bcc Ta by r²SCAN (remark: not checked against measurements) -> ballistic conductance per unit area across the (001) plane 1.77 ×10¹⁵ S/m², ballistic conductance per unit area across the (110) plane 1.71 ×10¹⁵ S/m², ballistic conductance per unit area across the (111) plane 1.72 ×10¹⁵ S/m², mean ballistic G/A, averaged over all planes 1.73 ×10¹⁵ S/m²
perovskite-type BRh3Sc, r2SCAN lattice parameters and atomic positions by LAK -> ballistic conductance per unit area across the (001) plane 0.615 ×10¹⁵ S/m², ballistic conductance per unit area across the (110) plane 0.576 ×10¹⁵ S/m², ballistic conductance per unit area across the (111) plane 0.597 ×10¹⁵ S/m²
fcc Cs, r2SCAN lattice parameters and atomic positions by r2SCAN + spin-orbit coupling -> ballistic conductance per unit area across the (001) plane 0.236 ×10¹⁵ S/m², ballistic conductance per unit area across the (110) plane 0.241 ×10¹⁵ S/m², ballistic conductance per unit area across the (111) plane 0.234 ×10¹⁵ S/m²
BaSi2 (space group P6/mmm, hexagonal), r2SCAN lattice parameters and atomic positions by PBEsol (remark: the lattice has imaginary phonons at 295 K in one or more functionals) -> ballistic conductance per unit area across the (0001) plane 0.346 ×10¹⁵ S/m², ballistic conductance per unit area across the (10-10) plane 0.711 ×10¹⁵ S/m², ballistic conductance per unit area across the (11-20) plane 0.715 ×10¹⁵ S/m², ballistic conductance per unit area across the (10-11) plane 0.624 ×10¹⁵ S/m²
Au2Ga (space group Cmc2_1, orthorhombic), at the r2SCAN equilibrium geometry, lattice constants ordered a < c < b by LAK -> ballistic conductance per unit area across the (111) plane 0.311 ×10¹⁵ S/m²
B2CLaPt2 (space group I4/mmm, tetragonal), r2SCAN lattice parameters and atomic positions by r²SCAN -> ballistic conductance per unit area across the (001) plane 0.623 ×10¹⁵ S/m², ballistic conductance per unit area across the (100) plane 0.528 ×10¹⁵ S/m², ballistic conductance per unit area across the (110) plane 0.549 ×10¹⁵ S/m², ballistic conductance per unit area across the (101) plane 0.549 ×10¹⁵ S/m², ballistic conductance per unit area across the (111) plane 0.564 ×10¹⁵ S/m²
CInZr2 MAX phase (space group P6_3/mmc, hexagonal), r2SCAN lattice parameters and atomic positions by LAK -> ballistic conductance per unit area across the (0001) plane 0.134 ×10¹⁵ S/m², ballistic conductance per unit area across the (10-10) plane 0.421 ×10¹⁵ S/m², ballistic conductance per unit area across the (11-20) plane 0.400 ×10¹⁵ S/m², ballistic conductance per unit area across the (10-11) plane 0.417 ×10¹⁵ S/m²
β′-AgZn by TASK (remark: not checked against measurements) -> ballistic conductance per unit area across the (001) plane 0.924 ×10¹⁵ S/m², ballistic conductance per unit area across the (110) plane 0.902 ×10¹⁵ S/m², ballistic conductance per unit area across the (111) plane 0.957 ×10¹⁵ S/m², mean ballistic G/A, averaged over all planes 0.924 ×10¹⁵ S/m²